Calculations on an inhibitor layer of pyridine (bound by pyridine → pyridine*) on amorphous Ta2O5 with 4.7 OH/nm² (1.27 nm² supercell, coverage of 0.8 molecules/nm²) with r²SCAN+rVV10 (remark: one patch of a glass that a learned potential made; the slab has a lower form) yield a fraction of the surface covered by the molecules' van der Waals spheres of 0.21, a diameter of the widest opening of 9.5 Å and a mean height of the molecules' top atoms above the surface of 1.9 Å.
Calculations on Li5In4 (P-3m1) (r2SCAN structure) with HSE06 + Boltzmann transport with a constant mean free path (remark: the same calculation in r2SCAN missed its lab check) yield an apparent carrier density from the size of the mean Hall coefficient at 295 K of 0.804 ×10²² cm⁻³ and a Hall mobility at 295 K per nm of mean free path of 3.17 cm²/(V s).
Calculations on gaseous MoO2Cl(OH)⁺ (doublet, cation of: chloro(hydroxo)dioxomolybdenum) with ωB97X-D3(BJ) yield a shortest Mo-O distance (center to ligand) of 1.636 Å, a longest Mo-O distance (center to ligand) of 1.819 Å, a Mo-Cl distance of 2.175 Å, a smallest Cl-Mo-O angle of 110 degrees, a largest Cl-Mo-O angle of 112 degrees and a smallest O-Mo-O angle of 101 degrees.
With HSE06 ΔSCF on r²SCAN+rVV10 geometries, we obtain for a surface Hf atom (bonded to 6 O, and to O of the adsorbate; 3.1 Å below the adsorbate-free surface's top heavy atom; one of 2 alike) beside adsorbed atomic O on amorphous HfO2 with 6.7 OH groups/nm² (at a coverage of 0.84/nm²) (remark: its lab check passed, but had no case like this; one small patch, and a learned potential made the glass; its calibration, in a metal, may not carry over; a bond of the surface opens; less sure for a transition metal in a compound) a core-level Hf 4f7/2 binding energy (from the vacuum level of the adsorbate-free surface, calibrated to one measured line) of 20.76 eV.
Calculations on antipolar orthorhombic (Pbca) HfO2 with C on 3.12% of the cation sites (stress-free, one quasi-random Hf31CO64 cell) with LDA (remark: not checked against measurements) yield an energy relative to the polar Pca21 phase of -14.4 meV per formula unit.
With optB88-vdW//rev-vdW-DF2, we obtain for the reaction cyclo[C(CCH)CCHCHCH]* → cyclo[C(CC)CCHCHCH]* + H* on Al/Co-terminated CoAl(110) (remark: not checked against measurements) a reaction energy (each species adsorbed separately) of 0.18 eV.
Calculations on gaseous GaEtCl2 (name: dichloro(ethyl)gallium) with B2GP-PLYP-D3(BJ)//ωB97X-D3(BJ) yield a vertical ionization energy of 10.58 eV.
With r²SCAN+rVV10, we obtain for the removal of one surface atom as SiH4(g) on Si(110), with one H on each top Si atom, after adsorbing 3.2 H per nm² (1.25 nm² cell) (remark: not checked against measurements; a rebuilt layer, which a real surface needn't reach; an upper bound) a removal energy (at the easiest site found, with any ligands taken from the surface) of 2.00 eV.